rev-vdW-DF2 run on Mo(C6H6)2* → Mo(C6H6)* + C6H6* on CO/Mo(321) (CO precoverage = 6.6 nm⁻²), supercell area of 1.67 nm² (remark: the saddle has no imaginary mode on a rigid slab; a lower path may have been missed) finished: Mo-C separation at the saddle point for the dissociating bond = 3.06 Å, net atomic Bader charges summed over the adsorbate in the transition state = -1.23 e, ΔZPE‡ (forward) = -0.03 eV